Calculated properties

At the harmonic transition-state theory on optB88-vdW//rev-vdW-DF2 level, the reaction CCCC* → CCC* + C* on Al/Ir-terminated IrAl(110) (remark: the same calculation in rev-vdW-DF2 missed its lab check on barriers) shows a log10 of the rate constant of the forward reaction in s⁻¹ at 200 °C of -11.4, a log10 of the rate constant of the forward reaction in s⁻¹ at 300 °C of -7.1, a log10 of the rate constant of the forward reaction in s⁻¹ at 400 °C of -4.1 and a log10 of the reverse rate constant in s⁻¹ at 300 °C, per site at unit coverages of -0.3.
According to harmonic transition-state theory on RPBE//rev-vdW-DF2, cyclo[CCCHCHCHCH]* → CCHCHCHCHC* on Ir(111) has a log10 of the rate constant of the forward reaction in s⁻¹ at 200 °C of 3.0, a log10 of the rate constant of the forward reaction in s⁻¹ at 300 °C of 4.8, a log10 of the rate constant of the forward reaction in s⁻¹ at 400 °C of 6.1 and a 300 °C reverse rate constant, log10(k/s⁻¹) of 4.9.
At the harmonic transition-state theory on optB88-vdW//rev-vdW-DF2 level, the reaction CH3C(CH2)OH* → CH3C(CH)OH* + H* on Mo(110) (remark: the same calculation in rev-vdW-DF2 missed its lab check on barriers) shows a log10 of the rate constant of the forward reaction in s⁻¹ at 200 °C of 10.0, a log10 of the rate constant of the forward reaction in s⁻¹ at 300 °C of 10.6, a log10 of the rate constant of the forward reaction in s⁻¹ at 400 °C of 11.1, a log10 of the reverse rate constant in s⁻¹ at 300 °C, per site at unit coverages of 4.7 and a log10 of the reactive sticking coefficient at 300 °C of 0.0.
At the harmonic transition-state theory on RPBE//rev-vdW-DF2 level, the dissociation step *CH2CHCHCCHCH → *CHCHCCHCH + *CH2 on the (111) facet of Cu (remark: the saddle has no imaginary mode on a rigid slab) shows a log10 of the rate constant of the forward reaction in s⁻¹ at 200 °C of -3.2, a log10 of the rate constant of the forward reaction in s⁻¹ at 300 °C of -0.3, a log10 of the rate constant of the forward reaction in s⁻¹ at 400 °C of 1.7 and a log10 of the reverse rate constant in s⁻¹ at 300 °C, per site at unit coverages of 10.6.
According to harmonic transition-state theory on r²SCAN+rVV10//rev-vdW-DF2, the elementary step SiH2* + * → SiH* + H* on Ru(10-11) (remark: the same calculation in rev-vdW-DF2 missed its lab check on barriers) has a log10 of the rate constant of the forward reaction in s⁻¹ at 200 °C of 12.9, a log10 of the rate constant of the forward reaction in s⁻¹ at 300 °C of 13.0, a log10 of the rate constant of the forward reaction in s⁻¹ at 400 °C of 13.1 and a log10 of the reverse rate constant in s⁻¹ at 300 °C, per site at unit coverages of 5.0.
According to harmonic transition-state theory on rev-vdW-DF2, the reaction CHCHCHCC* → CHCHCH* + C2* on Si-terminated PtSi(011) (axes b < a < c) (remark: this method missed its lab check on barriers; the surface itself rearranges) has a log10 of the rate constant of the forward reaction in s⁻¹ at 200 °C of -7.7, a log10 of the rate constant of the forward reaction in s⁻¹ at 300 °C of -3.9 and a log10 of the rate constant of the forward reaction in s⁻¹ at 400 °C of -1.3.
At the harmonic transition-state theory on r²SCAN+rVV10//rev-vdW-DF2 level, the reaction Ru(EtCp)* → Ru* + (EtCp)* on Al-terminated RuAl(100) (remark: the same calculation in rev-vdW-DF2 missed its lab check on barriers; no saddle, and the path may rise further) shows a log10 of the rate constant of the forward reaction in s⁻¹ at 200 °C of -7.0, a log10 of the rate constant of the forward reaction in s⁻¹ at 300 °C of -3.4, a log10 of the rate constant of the forward reaction in s⁻¹ at 400 °C of -1.0 and a log10 of the reverse rate constant in s⁻¹ at 300 °C, per site at unit coverages of 11.7.
At the harmonic transition-state theory on optB88-vdW//rev-vdW-DF2 level, the elementary step CH2CHCHC* + * → CHCHCHC* + H* on Rh(111) (remark: the same calculation in rev-vdW-DF2 missed its lab check on barriers) shows a log10 of the rate constant of the forward reaction in s⁻¹ at 200 °C of 6.5, a log10 of the rate constant of the forward reaction in s⁻¹ at 300 °C of 7.6, a log10 of the rate constant of the forward reaction in s⁻¹ at 400 °C of 8.4 and a log10 of the reverse rate constant in s⁻¹ at 300 °C, per site at unit coverages of 7.5.
At the harmonic transition-state theory on optB88-vdW//rev-vdW-DF2 level, the reaction AlH(N(CH3)2)* → AlH* + N(CH3)2* on Al-terminated θ-CuAl2(001) (remark: the same calculation in rev-vdW-DF2 missed its lab check on barriers; the surface itself rearranges) shows a log10 of the rate constant of the forward reaction in s⁻¹ at 200 °C of 3.6, a log10 of the rate constant of the forward reaction in s⁻¹ at 300 °C of 5.4, a log10 of the rate constant of the forward reaction in s⁻¹ at 400 °C of 6.7 and a log10 of the reverse rate constant in s⁻¹ at 300 °C, per site at unit coverages of 9.0.
At the harmonic transition-state theory on optB88-vdW//rev-vdW-DF2 level, decomposition of surface-bound RuH(PF3)3 to Ru(PF3)3* and H* on Ru/Si-terminated CsCl-type RuSi (110) (remark: the same calculation in rev-vdW-DF2 missed its lab check on barriers) shows a log10 of the rate constant of the forward reaction in s⁻¹ at 200 °C of 3.1, a log10 of the rate constant of the forward reaction in s⁻¹ at 300 °C of 5.0, a log10 of the rate constant of the forward reaction in s⁻¹ at 400 °C of 6.4 and a log10 of the reverse rate constant in s⁻¹ at 300 °C, per site at unit coverages of 5.2.
According to harmonic transition-state theory on rev-vdW-DF2, the Langmuir–Hinshelwood step HCl* + O* → OH* + Cl* on Si-terminated CoSi2(111) (remark: this method missed its lab check on barriers) has a log10 of the forward rate constant in site⁻¹ s⁻¹ at 200 °C and unit coverages of 12.5, a log10 of the forward rate constant in site⁻¹ s⁻¹ at 300 °C and unit coverages of 12.6, a log10 of the forward rate constant in site⁻¹ s⁻¹ at 400 °C and unit coverages of 12.7 and a log10 of the reverse rate constant in s⁻¹ at 300 °C, per site at unit coverages of 2.6.
At the harmonic transition-state theory on r²SCAN+rVV10//rev-vdW-DF2 level, the reaction H2O* + O* → 2 OH* on Ni/Si-terminated NiSi(010) (axes b < a < c) (remark: the same calculation in rev-vdW-DF2 missed its lab check on barriers) shows a log10 of the forward rate constant in site⁻¹ s⁻¹ at 200 °C and unit coverages of 10.9, a log10 of the forward rate constant in site⁻¹ s⁻¹ at 300 °C and unit coverages of 11.1, a log10 of the forward rate constant in site⁻¹ s⁻¹ at 400 °C and unit coverages of 11.3 and a log10 of the reverse rate constant in s⁻¹ at 300 °C, per site at unit coverages of 4.4.
At the harmonic transition-state theory on r²SCAN+rVV10//rev-vdW-DF2 level, the surface reaction AlH3_ads → AlH2_ads + H_ads on Al3Sc(111), Al/Sc termination (remark: the same calculation in rev-vdW-DF2 missed its lab check on barriers) shows a log10 of the rate constant of the forward reaction in s⁻¹ at 200 °C of 13.0, a log10 of the rate constant of the forward reaction in s⁻¹ at 300 °C of 13.0, a log10 of the rate constant of the forward reaction in s⁻¹ at 400 °C of 13.0, a log10 of the reverse rate constant in s⁻¹ at 300 °C, per site at unit coverages of 9.8 and a log10 of the reactive sticking coefficient at 300 °C of 0.0.
According to harmonic transition-state theory on optB88-vdW//rev-vdW-DF2, the reaction SiH3OC(CH3)(CHC(CH3)(O))* → acac* + SiH3* on Si-terminated MnP-type RhSi(011) (axes b < a < c) (acac: acetylacetonate) (remark: the same calculation in rev-vdW-DF2 missed its lab check on barriers; a lower, chelated state may have been missed; DFT didn't follow the whole path) has a log10 of the rate constant of the forward reaction in s⁻¹ at 200 °C of 4.1, a log10 of the rate constant of the forward reaction in s⁻¹ at 300 °C of 5.8 and a log10 of the rate constant of the forward reaction in s⁻¹ at 400 °C of 6.9.
According to harmonic transition-state theory on optB88-vdW//rev-vdW-DF2, SiI2N(CH3)2* → SiIN(CH3)2* + I* on the Si-terminated TaSi2(10-12) surface (remark: the same calculation in rev-vdW-DF2 missed its lab check on barriers) has a log10 of the rate constant of the forward reaction in s⁻¹ at 200 °C of 9.3, a log10 of the rate constant of the forward reaction in s⁻¹ at 300 °C of 9.9 and a log10 of the rate constant of the forward reaction in s⁻¹ at 400 °C of 10.3.
At the harmonic transition-state theory on rev-vdW-DF2 level, the reaction HCl* + O* → OH* + Cl* on Mo/Si-terminated tetragonal MoSi2(110) (remark: this method missed its lab check on barriers; the saddle has no imaginary mode on a rigid slab) shows a log10 of the forward rate constant in site⁻¹ s⁻¹ at 200 °C and unit coverages of 10.1, a log10 of the forward rate constant in site⁻¹ s⁻¹ at 300 °C and unit coverages of 10.4, a log10 of the forward rate constant in site⁻¹ s⁻¹ at 400 °C and unit coverages of 10.6 and a log10 of the reverse rate constant in s⁻¹ at 300 °C, per site at unit coverages of 5.1.
According to harmonic transition-state theory on r²SCAN+rVV10//rev-vdW-DF2, SiHCl3* → SiHCl2* + Cl* on the Si-terminated NbSi2(10-12) surface (remark: the same calculation in rev-vdW-DF2 missed its lab check on barriers; the path may rise further; only an estimate, as no saddle converged) has a log10 of the rate constant of the forward reaction in s⁻¹ at 200 °C of 11.8, a log10 of the rate constant of the forward reaction in s⁻¹ at 300 °C of 11.9, a log10 of the rate constant of the forward reaction in s⁻¹ at 400 °C of 11.9, a log10 of the reverse rate constant in s⁻¹ at 300 °C, per site at unit coverages of 2.2 and a log10 of the reactive sticking coefficient at 300 °C of -1.0.
At the harmonic transition-state theory on optB88-vdW//rev-vdW-DF2 level, the formation of Mo(NH2)(CO)3* and H* from Mo(NH3)(CO)3* on the Mo/N-terminated β-Mo2N(001) slab (remark: the same calculation in rev-vdW-DF2 missed its lab check on barriers) shows a log10 of the rate constant of the forward reaction in s⁻¹ at 200 °C of 0.5, a log10 of the rate constant of the forward reaction in s⁻¹ at 300 °C of 2.7, a log10 of the rate constant of the forward reaction in s⁻¹ at 400 °C of 4.3 and a log10 of the reverse rate constant in s⁻¹ at 300 °C, per site at unit coverages of -1.1.
According to harmonic transition-state theory on optB88-vdW//rev-vdW-DF2, *Ni(CO)4 + *O → *Ni(CO)3 + *CO2 on Ni(111) (remark: the same calculation in rev-vdW-DF2 missed its lab check on barriers; the barrier may be far too high, as the path may not begin at the reactant's lowest pose; only an estimate, as no saddle converged; a reactant or product has no intact minimum) has a log10 of the forward rate constant in site⁻¹ s⁻¹ at 200 °C and unit coverages of 2.1, a log10 of the forward rate constant in site⁻¹ s⁻¹ at 300 °C and unit coverages of 3.9 and a log10 of the forward rate constant in site⁻¹ s⁻¹ at 400 °C and unit coverages of 5.2.
At the harmonic transition-state theory on RPBE//rev-vdW-DF2 level, the surface reaction Al(CH3CH(CH3)O)(CH3)(ads) → Al(CH3)(ads) + CH3CH(CH3)O(ads) on Al-terminated γ-TiAl(110) shows a log10 of the rate constant of the forward reaction in s⁻¹ at 200 °C of 5.2, a log10 of the rate constant of the forward reaction in s⁻¹ at 300 °C of 6.4, a log10 of the rate constant of the forward reaction in s⁻¹ at 400 °C of 7.3 and a log10 of the reverse rate constant in s⁻¹ at 300 °C, per site at unit coverages of 7.7.
According to harmonic transition-state theory on rev-vdW-DF2, the surface reaction Ti(NH)F_ads → Ti(NH)_ads + F_ads on TiN(100), N/Ti termination (remark: this method missed its lab check on barriers) has a log10 of the rate constant of the forward reaction in s⁻¹ at 200 °C of -8.8, a log10 of the rate constant of the forward reaction in s⁻¹ at 300 °C of -5.0, a log10 of the rate constant of the forward reaction in s⁻¹ at 400 °C of -2.3 and a log10 of the reverse rate constant in s⁻¹ at 300 °C, per site at unit coverages of 6.6.
At the harmonic transition-state theory on rev-vdW-DF2 level, the reaction Ni(EtCp)2* → Ni(cyclo[C(CHCH3)CHCHCHCH])(EtCp)* + H* on Ni-terminated δ-Ni2Si(100) (axes b < a < c) precovered with 22.9 Ni per nm² (1.57 nm² cell) (remark: this method missed its lab check on clean surfaces' barriers; may be too fast, as any rise to the separated fragments isn't counted) shows a log10 of the rate constant of the forward reaction in s⁻¹ at 200 °C of 12.1, a log10 of the rate constant of the forward reaction in s⁻¹ at 300 °C of 12.2, a log10 of the rate constant of the forward reaction in s⁻¹ at 400 °C of 12.3 and a log10 of the reactive sticking coefficient at 300 °C of 0.0.
At the harmonic transition-state theory on r²SCAN+rVV10//rev-vdW-DF2 level, the reaction Me-amd* → CH3NC(CH3)NCH2* + H* on Al/Co-terminated CoAl(110) (Me-amd: N,N'-dimethylacetamidinate) (remark: the same calculation in rev-vdW-DF2 missed its lab check on barriers; the energy of spin polarization is rev-vdW-DF2's; the program warned about an electronic state; the slab's lower magnetic state isn't used) shows a log10 of the rate constant of the forward reaction in s⁻¹ at 200 °C of 9.5, a log10 of the rate constant of the forward reaction in s⁻¹ at 300 °C of 9.9, a log10 of the rate constant of the forward reaction in s⁻¹ at 400 °C of 10.1 and a log10 of the reverse rate constant in s⁻¹ at 300 °C, per site at unit coverages of 5.4.
According to harmonic transition-state theory on rev-vdW-DF2, the reaction AlH2(CH3O)* → AlH2* + CH3O* on Al-terminated Al3Ta(110) (remark: this method missed its lab check on barriers) has a log10 of the rate constant of the forward reaction in s⁻¹ at 200 °C of 6.5, a log10 of the rate constant of the forward reaction in s⁻¹ at 300 °C of 7.8, a log10 of the rate constant of the forward reaction in s⁻¹ at 400 °C of 8.7 and a log10 of the reactive sticking coefficient at 300 °C of 0.0.
At the harmonic transition-state theory on rev-vdW-DF2 level, the elementary step CNC(CH3)NC* + * → CNC(CH2)NC* + H* on Co(0001) (remark: this method missed its lab check on barriers) shows a log10 of the rate constant of the forward reaction in s⁻¹ at 200 °C of -1.5, a log10 of the rate constant of the forward reaction in s⁻¹ at 300 °C of 0.8, a log10 of the rate constant of the forward reaction in s⁻¹ at 400 °C of 2.4 and a log10 of the reverse rate constant in s⁻¹ at 300 °C, per site at unit coverages of 5.6.
At the harmonic transition-state theory on optB88-vdW//rev-vdW-DF2 level, Al(Me-amd)(C2H5)* → Al(Me-amd)* + C2H5* on the Al/Ni-terminated NiAl(110) surface (Me-amd: N,N'-dimethylacetamidinate) (remark: the same calculation in rev-vdW-DF2 missed its lab check on barriers) shows a log10 of the rate constant of the forward reaction in s⁻¹ at 200 °C of 4.4, a log10 of the rate constant of the forward reaction in s⁻¹ at 300 °C of 5.9, a log10 of the rate constant of the forward reaction in s⁻¹ at 400 °C of 7.1 and a log10 of the reverse rate constant in s⁻¹ at 300 °C, per site at unit coverages of 10.1.
At the harmonic transition-state theory on optB88-vdW//rev-vdW-DF2 level, the reaction Ti(N(CH3)2)* + H* → Ti* + HN(CH3)2* on Si-terminated C54-TiSi2(111) (remark: the same calculation in rev-vdW-DF2 missed its lab check on barriers; only an estimate, as no saddle converged) shows a log10 of the forward rate constant in site⁻¹ s⁻¹ at 200 °C and unit coverages of -1.5, a log10 of the forward rate constant in site⁻¹ s⁻¹ at 300 °C and unit coverages of 1.0, a log10 of the forward rate constant in site⁻¹ s⁻¹ at 400 °C and unit coverages of 2.8 and a log10 of the reverse rate constant in s⁻¹ at 300 °C, per site at unit coverages of 9.5.
According to harmonic transition-state theory on rev-vdW-DF2, the reaction Ni(dmap)* + H* → Ni* + Hdmap* on Si-terminated NiSi2(111) (Hdmap: 1-dimethylamino-2-propanol, dmap: 1-dimethylamino-2-propoxide) (remark: this method missed its lab check on barriers; the saddle is only one stage's, and another may be higher; DFT didn't follow the whole path) has a log10 of the forward rate constant in site⁻¹ s⁻¹ at 200 °C and unit coverages of -7.1, a log10 of the forward rate constant in site⁻¹ s⁻¹ at 300 °C and unit coverages of -3.2, a log10 of the forward rate constant in site⁻¹ s⁻¹ at 400 °C and unit coverages of -0.5 and a log10 of the reverse rate constant in s⁻¹ at 300 °C, per site at unit coverages of 7.6.
According to harmonic transition-state theory on RPBE//rev-vdW-DF2, CH3CH* -> CH2CH* + H* on IrSi(011) with Si termination, in the b < a < c setting has a log10 of the rate constant of the forward reaction in s⁻¹ at 200 °C of 2.6, a log10 of the rate constant of the forward reaction in s⁻¹ at 300 °C of 4.4, a log10 of the rate constant of the forward reaction in s⁻¹ at 400 °C of 5.7 and a log10 of the reverse rate constant in s⁻¹ at 300 °C, per site at unit coverages of 5.6.